Computed values

DFT-PBEsol gives the band of the symmetric C-H stretch of CH3 bonded to C (mixed with the symmetric C-H stretch of CH2 bonded to C and N; 2 modes per cell) at the reacting site after the step O-SiMe3* + SiH2(NEt2)2 → O-SiH2(NEt2)* + SiMe3(NEt2) (earlier: SiMe3(NMe2) binds at O-H and loses NMe2 as HNMe2) on α-cristobalite SiO2(101) with 4.9 single silanols per nm² (1.6 nm² cell) (remark: the product may have lower forms) a mean length of the stretching bonds of 1.103 Å. DFT-PBEsol gives the band of the antisymmetric Si-C stretch of CH3 bonded to Mo and Si (one mode per cell) at the reacting site before the step Cl* + SiMe3* → SiMe3Cl (earlier: SiMe3Cl dissociates at its bond to Cl) on clean Mo(110) surface (supercell cross-section 1.1 nm²) a mean length of the stretching bonds of 1.918 Å. DFT-PBEsol gives the band of the antisymmetric C-H stretch of CH3 bonded to Si (the higher in wavenumber of 2 such; one mode per cell) at the reacting site after the step SiMe3(NMe2) → SiMe3* + NMe2* on bare hexagonal-structure La2O3(0001) slab (supercell cross-section 1.2 nm²) (remark: the product may have lower forms) a mean length of the stretching bonds of 1.103 Å. r2SCAN+rVV10 gives the band of the symmetric C-H stretch of CH3 bonded to C (one mode per cell) at the reacting site after the step Si-H* + Ru(EtCp)(dmpd) → Si-Ru(EtCp)* + Hdmpd (dmpd = 2,4-dimethylpentadienyl) on Si(100)-(2×1) with the dangling bond of each dimer atom saturated by H (supercell cross-section 1.2 nm²) (remark: the product may have lower forms) a mean length of the stretching bonds of 1.094 Å and a Cartesian force constant between the bond's two atoms (along the bond) of 29.7 eV/Å². DFT-PBEsol gives the band of the Al-N stretch of NH2 bonded to Al (mixed with the motion of the slab's own bonds; the lower in wavenumber of 2 such; 5 modes per cell) at the reacting site before the step N-H* + MoO2Cl2 → N-MoO2Cl* + HCl on AlN(10-10), with one NH2 on each top Al and one H on each top N (0.9 nm² cell) a mean length of the stretching bonds of 1.843 Å. rev-vdW-DF2 predicts that the band of the antisymmetric C-H stretch of CH3 bonded to three Ru (6 modes per cell) at the reacting site after the step AlMe2* → AlMe* + Me* (earlier: AlMe3 monomer dissociates at its bond to Me) on clean Ru(0001) surface (supercell cross-section 1.0 nm²) (remark: one Me had left the Al atom beforehand, which the equation doesn't show; the product may have lower forms) has a mean length of the stretching bonds of 1.125 Å. rev-vdW-DF2 gives the band of the O-H stretch of hydrogen-bonded OH bonded to two Hf (the higher in wavenumber of 2 such; one mode per cell) at the reacting site after the step O-H* + O-HfCl3* → (O)2HfCl2* + HCl (earlier: HfCl4 binds at O-H and loses Cl as HCl) on amorphous HfO2 slab bearing 6.7 OH per square nanometer of surface (supercell cross-section 1.2 nm²) (remark: one small patch, and a learned potential made the glass; the product may have lower forms) a mean length of the stretching bonds of 0.982 Å. r2SCAN+rVV10 gives the band of the Si-Si stretch of SiH2 bonded to C and Si (mixed with the motion of the slab's own bonds; one mode per cell) at the reacting site after the step SiH3CH3(g) → SiH2CH3* + H* (at the two atoms of one dimer (bare Si and bare Si)) on clean Si0.25Ge0.75(001)-2×1 (supercell cross-section 2.5 nm²) (remark: the product may have lower forms) a mean length of the stretching bonds of 2.338 Å, a Cartesian force constant between the bond's two atoms (along the bond) of 9.0 eV/Å² and a share of the named motion in the band of 61 %. rev-vdW-DF2 gives the band of the Ir-O stretch of O bonded to Ir and Mo (2 modes per cell) at the reacting site before the step MoO2Cl* → MoO2* + Cl* (earlier: MoO2Cl2 dissociates at its bond to Cl) on clean Ir(111) surface (supercell cross-section 1.0 nm²) a mean length of the stretching bonds of 2.135 Å. r2SCAN+rVV10 predicts that the band of the Hf-Cl stretch of Cl bonded to Hf (mixed with the motion of the slab's own bonds; 2 modes per cell) at the reacting site after the step HfCl4 → HfCl3* + Cl* on bare α-Al2O3(0001) (1.4 nm² cell) (remark: other bonds also changed, which the equation doesn't show; the product may have lower forms) has a mean length of the stretching bonds of 2.319 Å and a Cartesian force constant between the bond's two atoms (along the bond) of 14.4 eV/Å². rev-vdW-DF2 gives the band of the Si-C stretch of CH3 bonded to Si (mixed with the rock of CH3 bonded to Si; 2 modes per cell) at the reacting site after the step O-H* + O-SiMe2(NMe2)* → (O)2SiMe2* + HNMe2 (earlier: SiMe2(NMe2)2 binds at O-H and loses NMe2 as HNMe2) on amorphous InGaZnO4 slab bearing 6.9 OH per square nanometer of surface (supercell cross-section 1.2 nm²) (remark: one small patch, and a learned potential made the glass; the product may have lower forms) a mean length of the stretching bonds of 1.879 Å. r2SCAN+rVV10 gives the band of the symmetric W-C stretch of C bonded to O, Ru and three W (mixed with the Ru-C stretch of C bonded to O, Ru and three W; one mode per cell) at the reacting site after the step Ru(dmbd)(CO)3 → Ru(dmbd)(CO)2* + CO* (dmbd = 2,3-dimethylbutadiene) on clean W(110) surface (supercell cross-section 1.1 nm²) (remark: the product may have lower forms) a mean length of the stretching bonds of 2.166 Å, a Cartesian force constant between the bond's two atoms (along the bond) of 6.1 eV/Å² and a share of the named motion in the band of 17 %. rev-vdW-DF2 predicts that the band of the Hf-Cl stretch of Cl bonded to Hf (mixed with the wag of NH2 bonded to Si; the higher in wavenumber of 2 such; 2 modes per cell) at the reacting site after the step N-H* + HfCl4 → N-HfCl3* + HCl on NH2/NH-terminated β-Si3N4(10-10) (4.5 NH2 nm⁻², 4.5 NH nm⁻²) (supercell cross-section 1.3 nm²) (remark: the product may have lower forms) has a mean length of the stretching bonds of 2.330 Å. rev-vdW-DF2 gives the band of the antisymmetric N-C stretch of CH3 bonded to N (one mode per cell) at the reacting site after the step SiMe3(NMe2) → SiMe3* + NMe2* on clean Ge(100)-p(2×2) with buckled dimers (supercell cross-section 1.3 nm²) (remark: the product may have lower forms) a mean length of the stretching bonds of 1.454 Å. r2SCAN+rVV10 gives the band of the O-H stretch of OH bonded to two Zr (one mode per cell) at the reacting site before the step O-H* + SiMe3(NMe2) → O-SiMe3* + HNMe2 on ZrO2(001) (monoclinic, hydroxylated, 7.5 bridging OH/nm²) (supercell cross-section 1.1 nm²) a mean length of the stretching bonds of 0.961 Å and a Cartesian force constant between the bond's two atoms (along the bond) of 49.5 eV/Å².